First-principles data

Compound & Symmetry & Case & Functional & Remark & Result \\
\hline
substrate-free HfO2 film 2 cation layers thick, cut parallel to the (001) plane of the tetragonal P42/nmc crystal & - & indices for (a, b, c) = (3.6, 3.6, 5.2) Å, 2 H2O(ads) per 25 Å² on each side & one-shot HSE06 on r²SCAN+rVV10 orbitals and geometries & not checked against measurements; it may have no barrier to the lower form; only metastable & relative energy ΔE taking the bulk m-phase (P21/c) and isolated H2O at 0 K as zero 272.6 meV per cation \\
In2O3 (Ia-3) with F on 1.04% of the O sites (4.8×10²⁰ cm⁻³) & - & periodic array of neutral dopants, at the undoped r2SCAN lattice & DFT (r2SCAN) & not checked against measurements & spin-orbit correction to the Fermi energy measured from the conduction band minimum of the undoped host with rigid bands at the same electron density -0.001 eV \\
the reaction SiH2I2* → SiHI2* + H* on Si-terminated TaSi2(10-12) precovered with 7.9 Br per nm² & - & 1.53 nm² cell & r²SCAN+rVV10//rev-vdW-DF2 & the same calculation in rev-vdW-DF2 missed its lab check on clean surfaces' barriers; the surface itself rearranges; an adsorbed state may be short-lived; it may split as it lands; the layer has a lower arrangement that the search missed; the layer rearranges into a higher form than its reference, and a lower one may exist; may include a further rebuilding of the surface; the barrier may be far too high, as the top wasn't joined to the reactant; no saddle, as the path falls straight to the products & maximum energy along the proposed reaction path, relative to the adsorbed reactant 2.35 eV \\
HfO2 on InGaZnO4 (both amorphous) & - & O atom (bonded to 1 Ga at 1.85 Å, 1 Zn at 1.96 Å and 1 In at 2.15 Å; 2.6 Å from the defect's centre; 5.2 Å into the amorphous InGaZnO4 from the interface) at an O vacancy (charge 0; 6.3 Å into the amorphous InGaZnO4 from the interface) in a stack & PBEsol ΔSCF on HSE06 geometries & atoms' shifts narrowly missed their lab check; one small model of the interface; includes a wider rearrangement of the stack & O 1s XPS peak shift toward higher binding energy from the average position inside the amorphous InGaZnO4 before the defect is introduced -0.27 eV; initial-state O 1s CLS vs. the mean line of the defect-free a-InGaZnO4 interior -0.17 eV; final-state term in ΔE_B(O 1s), taking the interior mean of the defect-free amorphous InGaZnO4 as zero -0.10 eV \\
fluorinated m-ZrO2(-111), F areal density 18.0 × 10¹⁴ cm⁻² & - & ligand transfer F* + NbCl5 → Cl* + NbFCl4, which hands Cl to a top Zr atom (originally bonded to 5 F and 3 O), A = 1.33 nm² per surface cell & RPBE//r²SCAN+rVV10 & r2SCAN+rVV10 missed its lab check on barriers; a higher saddle may lie on the way; other bonds change too; the product has a lower form; the starting site has a lower form; the surface is metastable, as it has a lower form & overall barrier including desorption (largest rise from any state to a later one) 1.27 eV \\
fluorinated α-Al2O3(0001) with 15.3×10¹⁴ F/cm² & - & reaction Al(CH3COO)2* + F* → Al vacancy + AlF(CH3COO)2(g) at a top Al atom (originally bonded to 3 O and 3 F), A = 1.37 nm² per surface cell & ωB97M-V//r²SCAN+rVV10 & not checked against measurements & E_des of the etch product 3.06 eV \\
rutile germanium dioxide & P42/mnm & silver atom occupying a germanium lattice site (AgGe), charge -1, spin 1, about D2h symmetry, nucleus: Ge with 6 O at 1.82 to 1.92 Å, 3.46 Å from the atom with the most spin, mean of 4 alike & DD-PBE0 on HSE06 geometries & the isotropic part lacks core polarization & isotropic hyperfine coupling A_iso of the ⁷³Ge nucleus -0.83 MHz; ⁷³Ge anisotropic hf coupling A_aniso (A∥ = A_iso + 2A_aniso) -0.19 MHz \\
HfO2 on Al2O3 (both amorphous) & - & O atom (bonded to 3 Al at 1.75 to 1.93 Å; 1.2 Å from the defect's centre; 3.1 Å into the amorphous Al2O3 from the interface) at an O vacancy (charge +2; 3.1 Å into the amorphous Al2O3 from the interface) in a stack & r²SCAN ΔSCF on HSE06 geometries & atoms' shifts narrowly missed their lab check; one small model of the interface; atoms move off their sites; the defect has rebonded away from its first site & O 1s XPS peak shift toward higher binding energy from the average position inside the amorphous Al2O3 before the defect is introduced 1.11 eV \\